Simulation summary

At the r²SCAN+U level, MnNiNd₂O₆ double perovskite shows a density of 7.23 g/cm³ and an energy above competing phases of -49 meV/atom.
According to r²SCAN+rVV10, Li₂C₆H₄O₈S₂·4H₂O (P1̄) has a bulk modulus of 30 GPa.
At the r²SCAN disordered spins level, RuMn₃Ta₂ (P6₃/mmc) (transition: Néel) shows a mean-field Néel temperature from disordered spins of 878 K.
According to r2SCAN meta-GGA, Pm3Nb2N6 (I4/mmm) has a density of 7.36 g/cm³, an energy above competing phases of -14 meV/atom and a states at Fermi level of 0.13 per eV per atom.